Calculated properties

With r2SCAN, we obtain for K2SO4 (space group Pnma) an electron mass (along a) of 0.51 m_e, an electron mass (along c) of 0.53 m_e and an electron mass (along b) of 0.53 m_e.

With r2SCAN+rVV10, we obtain for orthorhombic Fr2Ni3Se4 (space group Fmmm) a calculated least direct gap of 1.06 eV, a calculated band gap with spin-orbit coupling of 0.85 eV and a calculated least direct gap with spin-orbit coupling of 1.06 eV.

With r2SCAN+rVV10, we obtain for monoclinic Sr2GeSb2 (space group P2_1/c) a bulk over shear modulus of 1.57, a longitudinal sound speed of 3.64 km/s, a transverse sound speed of 2.14 km/s, a mean sound speed of 2.37 km/s, a Debye temperature of 222 K and a minimum lattice thermal conductivity of 0.44 W/(m K).

Calculations on orthorhombic Ba2Ti5O9 (space group Pmm2) with r2SCAN+U yield a distance to the next valence band of its spin of 0.20 eV.

With r2SCAN, we obtain for cubic In3AlF6 (space group Fm-3m) a mean Bader charge (In) of 0.94 e, a mean Bader charge (Al) of 2.63 e and a mean Bader charge (F) of -0.91 e.

With r2SCAN+rVV10, we obtain for tetragonal EuBi2 (space group I4_1/amd) a plasma frequency of 3.20 eV, a rms Fermi velocity of 5.36 ×10⁵ m/s, a resistivity times mean free path of 28.7 ×10⁻¹⁶ Ω m², a lowest plasma frequency of 1.34 eV, a highest plasma frequency of 3.81 eV and a resistivity times mean free path along best axis of 21.2 ×10⁻¹⁶ Ω m².

With r2SCAN shifted to the HSE06 gap+SOC, we obtain for monoclinic lead(II) telluride (space group Cm) a calculated onset above band gap of 0.21 eV, an onset of direct absorption at 10 per μm of 1.35 eV, a direct absorption at 589 nm of 42 per μm and an efficiency of an ideal solar cell 0.5 μm thick by direct absorption of 16.9 %.

With r2SCAN+rVV10, we obtain for cubic CsPaCl6 (space group F-43m) a volume of 35 Å³/atom.